compound	space group	system	method	remark	isotropic hyperfine interaction constant for the osmium-189 nucleus [MHz]
β-Ga2O3	C2/m	Os_Ga, charge +1, spin 1, on the Ga site with 6 O at a mean 2.00 Å, about Cs symmetry, nucleus: Os with 6 O at 1.96 to 2.06 Å, part of the defect and with the most spin	PBEsol on HSE06 geometries	transition-metal guests' couplings missed their lab check; much of the isotropic part may be the PAW potential's error; the PAW potential made test molecules' isotropic parts too large; the orbital term is left out, and may be large; the isotropic part lacks core polarization	-216
α-Al2O3	R-3c	Os_Al, charge +2, spin 3/2, about C3 symmetry, nucleus: Os with 6 O at 1.91 to 1.96 Å, part of the defect and with the most spin	DD-PBE0 on HSE06 geometries	transition-metal guests' couplings missed their lab check; much of the isotropic part may be the PAW potential's error; the PAW potential made test molecules' isotropic parts too large; the orbital term is left out, and may be large; the isotropic part lacks core polarization	-393